{"formula": "Ba2BiO6Ta", "sg": "R-3, No. 148", "xc": "DFT-r2SCAN", "mean atomic volume [Å^3/atom]": 15.8}
{"formula": "ordered Si0.5Sn0.125Ge0.375", "sg": "P1, No. 1", "xc": "DFT-HSE06", "mean atomic volume [Å^3/atom]": 22.7}